| Crystal | Case | Functional | Remark | Result |
|---|---|---|---|---|
| surface reaction AlH$_{2}$I_ads → AlHI_ads + H_ads on IrAl(110), Al/Ir termination | - | rev-vdW-DF2 | this method missed its lab check; a bond is so stretched that an adsorbate may be little more than its pieces | forward activation barrier from the adsorbed reactant 0.10 eV |
| dissociation of adsorbed Al(N(CH$_{3}$)$_{3}$) into Al* and N(CH$_{3}$)$_{3}$* on Rh(111) | - | r2SCAN+rVV10//rev-vdW-DF2 | the same calculation in rev-vdW-DF2 missed its lab check; the slab's lower magnetic state isn't used | forward activation barrier from the adsorbed reactant 1.25 eV |
| elementary step Si$_{2}$Cl$_{6}$* → SiCl$_{2}$SiCl$_{3}$* + Cl* on the Ni-terminated (100) surface of δ-Ni$_{2}$Si (axes b < a < c) | - | optB88-vdW//rev-vdW-DF2 | the same calculation in rev-vdW-DF2 missed its lab check; the saddle is mainly another motion than the bond's breaking | forward activation barrier from the adsorbed reactant 0.31 eV; apparent activation energy relative to the gas-phase reactant -0.88 eV |
| splitting of surface-bound SiH$_{4}$ into surface-bound SiH$_{3}$ and one hydrogen adatom on the Si termination of C54-TiSi$_{2}$(111) precovered with CH$_{3}$CH(CH$_{3}$)O at an areal density of 4.4 nm⁻² | 1.36 nm² of surface per periodic cell | RPBE//rev-vdW-DF2 | the surface itself rearranges; the layer rearranges into a lower form than its reference; an adsorbed state may be short-lived; it may split as it lands; the layer has a lower arrangement that the search missed; counts from the reactant's rearranged layer; the top may be too high, as its layer is in a higher form than the reactant's; the search may have missed a lower arrangement of the layer | forward activation barrier from the adsorbed reactant 1.51 eV |